- In2La6CO [P4/mmm], Se-for-O substitution, 1 in 4: DFT (PBE) DOS within ~0.4 eV of E_F 0.681 states/eV per atom
- ZnFe15 [Pm-3m]: SCAN DOS within ~0.4 eV of E_F 0.788 states/eV per atom, electron spin polarization in an energy window around E_F -53.42 %, maximum spin magnetic moment on a single atom 2.678 μ_B